DFT results

formula; symmetry; case; method; remark; result; measured
AuBi2Ni; P-3m1; -; OFR2; -; theoretical band gap E_g 0.00 eV; -
S3SeVW; P3m1; (0001) biaxial strain, ε = +1.5%; PBEsol+SOC; -; "DOS within ~0.2 eV of E_F 0.372 states/eV per atom; largest local spin magnetic moment μ_spin 0.696 Bohr magnetons; maximum absolute local orbital moment 0.008 Bohr magnetons"; -
BiNbO4; I4_1/amd; -; LAK; -; m_e* 0.50 m0; -
Cu2P2Zr; P-3m1; -; PBEsol; -; "C33 243.2 GPa; C44 47.66 GPa; Poisson's ratio (Voigt–Reuss–Hill average) 0.310; speed of sound (longitudinal, polycrystalline) 6.095 km/s; aggregate shear-wave velocity V_S 3.199 km/s; Debye temperature Θ_D from the average sound velocity 431.5 K"; -
BaMg2O3; Immm; -1.5% biaxial strain in the (010) plane; PBEsol; -; "cell parameter a 3.515 Å; b 4.228 Å; c-axis length 10.44 Å; crystal density 5.005 g/cc; average nearest-neighbor distance 2.128 Å; d_min(Mg–first shell) 1.989 Å"; -
HfMo4Sc; F-43m; under an applied pressure of 2.5 GPa; TM; -; DOS within ~0.2 eV of E_F 0.735 states/eV per atom; -
GaGdO3; R3c; -; PBEsol; -; "crystal density 8.139 g/cc; average nearest-neighbor distance 2.012 Å; cell parameter a 5.442 Å; c-axis length 13.12 Å; mean bond length at the Ga site for 6-fold coordination 1.976 Å; mean bond length at the Gd site for 6-fold coordination 2.379 Å"; -
Ta2PdSb3; P-4m2; -; PET-OMAD-S (machine-learned potential); without LO-TO splitting; highest-frequency Γ mode without LO–TO splitting 211 1/cm; -
MgRh5; P-62m; -; LDA; -; DOS within ~0.2 eV of E_F 1.234 states/eV per atom; -
GaHfPt; P-6m2; -; PET-OMAD-S (machine-learned potential); -; lowest optical-branch frequency at the BZ center (negative for an imaginary mode) 84.87 1/cm; -
orthorhombic BaO3Ti; -; [100], [001] shear strain component = +2.25%; HSE06; -; theoretical E_g^dir 4.312 eV; unstrained BaO3Ti (tetragonal, P4mm): smallest direct gap = 3.13 eV (single crystal, 298 K, from k^2 extrapolation, optical absorption edge)
AgBe4LiNa2Sb4; C2/m; -; LDA; doubtful: it includes the strain energy of another functional's geometry; heat of formation -0.08 eV per atom; -